First-principles data

r²SCAN predicts that CsYF<sub>4</sub> (Cmcm) has a density of 3.74 g/cm³, an energy above competing phases of 47 meV/atom and a cohesive energy of 5.34 eV/atom.
r2SCAN+rVV10 predicts that ordered Hf<sub>0.5</sub>Zr<sub>0.5</sub>O<sub>2</sub> (P2<sub>1</sub>) has a density of 8.27 g/cm³, an energy above competing phases of 13 meV/atom and a cohesive energy of 7.83 eV/atom.
When ZrN (Fm-3m) is measured, the density is 7.32 g/cm³ (theoretical density). When ZrN (NaCl type, Fm-3m) is measured, the cohesive energy is 7.25 eV per atom. r²SCAN gives zirconium mononitride (P6<sub>3</sub>/mmc) a density of 7.23 g/cm³, a cohesive energy of 7.19 eV/atom and a states at Fermi level of 0.10 per eV per atom.
When RbCu4S3 (P4/mmm) is measured, the density is 4.975 g/cm³ (tetragonal, X-ray density). r²SCAN predicts that RbCu<sub>4</sub>S<sub>3</sub> (P4/mmm) has a density of 5.04 g/cm³, an energy above competing phases of 10 meV/atom, a cohesive energy of 3.67 eV/atom and a states at Fermi level of 0.47 per eV per atom.
r2SCAN+rVV10 predicts that Zn2SiSe4 (I-4) has a density of 4.93 g/cm³, an energy above competing phases of 13 meV/atom and a cohesive energy of 3.39 eV/atom.
r²SCAN predicts that BaMg<sub>11</sub> (I4<sub>1</sub>/amd) has a density of 2.15 g/cm³, an energy above competing phases of -1 meV/atom, a cohesive energy of 1.79 eV/atom and a states at Fermi level of 0.31 per eV per atom.
r2SCAN+rVV10 predicts that Tl2Cu2ZrTe4 (C2/m) has a density of 7.67 g/cm³, an energy above competing phases of 13 meV/atom and a cohesive energy of 3.73 eV/atom.
r²SCAN predicts that HoRhSn (P-62m) has a density of 10.40 g/cm³, an energy above competing phases of -76 meV/atom and a states at Fermi level of 0.54 per eV per atom.
r²SCAN gives CdZn3S4 (P-43m) a density of 4.34 g/cm³, an energy above competing phases of 18 meV/atom and a cohesive energy of 3.07 eV/atom.
r2SCAN+rVV10 gives Cs<sub>2</sub>NiAs<sub>2</sub> (Cmcm) a density of 5.05 g/cm³, an energy above competing phases of -29 meV/atom and a cohesive energy of 3.08 eV/atom.
r2SCAN+U gives Co<sub>8</sub>(BO<sub>4</sub>)(PO<sub>4</sub>)<sub>3</sub>F<sub>4</sub> (P1) a density of 4.41 g/cm³ and an energy above competing phases of 55 meV/atom.
r²SCAN gives Li<sub>2</sub>Pt (P6/mmm) a density of 8.66 g/cm³, an energy above competing phases of -53 meV/atom, a cohesive energy of 3.50 eV/atom and a states at Fermi level of 0.22 per eV per atom.